Simulation summary

clean θ-TaN(0001) slab terminated in Ta, ordered monolayer of the amine C6H7N (R-NH2 → RNH2*, R = phenyl), 4.48 molecules per nm², 2 per cell | r²SCAN+rVV10 on rev-vdW-DF2 geometries (remark: not checked against measurements; the uncoated surface has a lower, rebuilt form; a ring has leant over, and binds through its carbons) | average reaction energy per adsorbate (uncoated surface and gas as reference, negative = favourable) -2.52 eV
pristine (10-10) surface of wurtzite ZnO, ordered monolayer of the amine C12H27N (R-NH2 → RNH2*, R = dodecyl), 3.98 molecules per nm², 2 per cell | rev-vdW-DF2 (remark: not checked against measurements) | average reaction energy per adsorbate (uncoated surface and gas as reference, negative = favourable) -2.25 eV | reaction energy per unit area relative to the uncoated surface and gas-phase molecules (negative = favorable) -8.9 eV/nm²
bare WC(0001), ending in W, ordered monolayer of the amine C10H6F17N (R-NH2 → RNH2*, R = 1H,1H,2H,2H-perfluorodecyl), 3.42 molecules per nm², 1 per cell | optB88-vdW on rev-vdW-DF2 geometries (remark: not checked against measurements) | average reaction energy per adsorbate (uncoated surface and gas as reference, negative = favourable) -2.44 eV
clean Ta(110), ordered monolayer of the carboxylic acid C12H24O3 (R-COOH → RCOO* + ½ H2, R = 11-hydroxyundecyl), 4.35 molecules per nm², 1 per cell | optB88-vdW on rev-vdW-DF2 geometries (remark: not checked against measurements; a carboxylate has bent over, and binds through its carbon too) | average reaction energy per adsorbate (uncoated surface and gas as reference, negative = favourable) -4.63 eV
pristine (010) surface of β-Ga<sub>2</sub>O<sub>3</sub>, ordered monolayer of the amine C18H39N (R-NH2 → RNH2*, R = octadecyl), 4.37 molecules per nm², 3 per cell | optB88-vdW on rev-vdW-DF2 geometries (remark: not checked against measurements; the uncoated surface has a lower, rebuilt form; includes a rearrangement of the surface) | average reaction energy per adsorbate (uncoated surface and gas as reference, negative = favourable) -3.68 eV
bare tetragonal W<sub>2</sub>N(001), of the β-Mo<sub>2</sub>N type, ordered monolayer of the amine C18H39N (R-NH2 → RNH2*, R = octadecyl), 5.46 molecules per nm², 1 per cell | BEEF-vdW on rev-vdW-DF2 geometries (remark: not checked against measurements; the uncoated surface has a lower, rebuilt form) | average reaction energy per adsorbate (uncoated surface and gas as reference, negative = favourable) -1.83 eV
bare monoclinic ZrO2(001), ordered monolayer of the alcohol C8H18O (R-OH → RO* + H*, R = octyl, H* on a surface anion), 3.73 molecules per nm², 1 per cell | rev-vdW-DF2 (remark: not checked against measurements; the surface may rebuild to a lower form) | average reaction energy per adsorbate (uncoated surface and gas as reference, negative = favourable) -2.52 eV | reaction energy per unit area relative to the uncoated surface and gas-phase molecules (negative = favorable) -9.4 eV/nm²
bare CoSi2(111), ending in a Si-Co-Si trilayer, ordered monolayer of the carboxylic acid C9H18O2 (R-COOH → RCOO* + ½ H2, R = octyl), 3.28 molecules per nm², 2 per cell | r²SCAN+rVV10 on rev-vdW-DF2 geometries (remark: not checked against measurements) | average reaction energy per adsorbate (uncoated surface and gas as reference, negative = favourable) -1.69 eV | work function of the unfunctionalized surface 5.34 eV